Computed values

With rev-vdW-DF2 on r2SCAN+rVV10 geometries, we obtain for one H2O molecule in non-crystalline SiOₓ of composition x = 1.75 (Si40O70 cell) (at the migration bottleneck of one glass model, inside a ring with 7 Si and 6 O members, centred 1.98 Å from the nearest atom before gas insertion, tightest contact 1.80 Å from guest H to host O) (remark: not checked against measurements; the glass is a bond-switching model) a permeation barrier (highest point on the lowest-barrier path through the glass, relative to the free gas) of 0.46 eV and a diffusion barrier (highest point on the lowest-barrier path through the glass, relative to the lowest-energy site) of 0.95 eV. Calculations on the etch step (*Si)2(*SiH)SiH + HCl(g) → (*Si)2SiHCl + *SiH2 (HCl breaking the Si-Si dimer bond; biaxially strained by +2%) on H-Si(100) surface (2×1, 1 H on each dimer atom) (periodic slab with a lateral area of 1.23 nm²) with r2SCAN+rVV10 (remark: not checked against measurements) yield a reactant adsorption energy (negative if bound) of -0.14 eV and a reaction energy from separated reactants to product of -1.00 eV. Calculations on a Ga atom (neighbours O at 1.82, 1.87 and 1.88 Å; H at 1.53 Å; nearest metal Ga at 3.02 Å; 1.53 Å from the defect) at an O vacancy holding one H (charge -1; as H on metal; the missing O was bonded to 1 In and 2 Ga; nearest metals Ga at 1.6 Å, In at 1.6 Å, Ga at 2.2 Å, In at 3.1 Å and Ga at 3.6 Å) in a-InGaZnO4 cooled at a rate of 3 × 10¹² K/s with HSE06 ΔSCF on r2SCAN geometries (remark: not checked against measurements; a learned potential made the glass; metals trap two of the electrons, and in HSE06 such forms are almost never as stable as charge +1; without the cell's charged background, about 0.2 eV higher per unit of positive charge) yield a Ga 2p BE shift vs. mean Ga BE of the defect-free film of -0.69 eV. Calculations on the reaction SiH4* + F* → SiH3* + HF* on Ru/Si-terminated CsCl-type RuSi(110) with optB88-vdW//rev-vdW-DF2 (remark: not checked against measurements) yield a reaction energy at infinite separation of the adsorbed species of 0.97 eV. With r2SCAN on HSE06 geometries, we obtain for the point defect C_Si in beta-N4Si3 (charge +1, spin 1/2, about Cs symmetry, nucleus: Si with 4 N at 1.73 to 1.75 Å, 3.34 Å from the atom with the most spin, mean of 2 alike) a N↑ − N↓ in the atom's Voronoi cell of 0.000 electrons. With r2SCAN + Boltzmann transport with a constant mean free path, we obtain for SrCu (P63/mmc) (r2SCAN structure) (remark: this method missed its lab check; without dispersion, so weakly bound layers or chains may lie too far apart; the bands' parts of the mean Hall coefficient nearly cancel, so unequal scattering could change even its sign) a single-band carrier concentration at 295 K from the absolute value of the mean R_H of 3.41 ×10²² cm⁻³ and a Hall mobility at 295 K normalized to a 1 nm mean free path of 0.926 cm2/V·s. With DFT (PBEsol), we obtain for the band of the antisymmetric Si-Cl stretch of Cl bonded to Si (one mode per cell) at the reacting site after the step O-H* + SiHCl3 → O-SiHCl2* + HCl on amorphous SiO2 surface carrying 4.1 × 10¹⁴ OH/cm² (lateral cell size 1.5 nm²) (remark: such values missed their lab check in r2SCAN+rVV10; one small patch, and a learned potential made the glass; the product may have lower forms) a harmonic normal-mode frequency of 570 cm⁻¹. With r2SCAN on r2SCAN+rVV10 geometries, we obtain for the reaction Si-CH3 + H2O → Si-OH + CH4 of one molecule with one Si-CH3 bond in OSG (SiCOH) with one methyl group per Si atom (modeled as Si22C22O33H66) (single site chosen for a low-energy transition state: bond length 1.85 Å, Si under attack with 2 O and 2 C neighbors, departing C with 3 H and 1 Si neighbors and angles to the bond of 111°, 111° and 113°) (remark: barely checked against measurements; the glass is a bond-switching model; probably about 0.2 eV too low, to judge by coupled cluster on molecules) a TS energy (relative to the isolated molecule and bare glass) of 1.77 eV and an activation energy relative to the molecule's lowest-energy state next to the bond of 2.09 eV.